DFT results

compound & space group & method & result \\
\hline
C18H15Cl6NO5 & P1 & r²SCAN+rVV10 & mean Bader basin volume (C) 8.7 Å³; mean Bader basin volume (H) 5.4 Å³; mean Bader basin volume (O) 15.9 Å³; mean Bader basin volume (N) 12.8 Å³; mean Bader basin volume (Cl) 29.1 Å³ \\
Ba2MgSn7 & P-4m2 & r²SCAN & mean Bader basin volume (Ba) 32.0 Å³; mean Bader basin volume (Mg) 10.3 Å³; mean Bader basin volume (Sn) 36.1 Å³ \\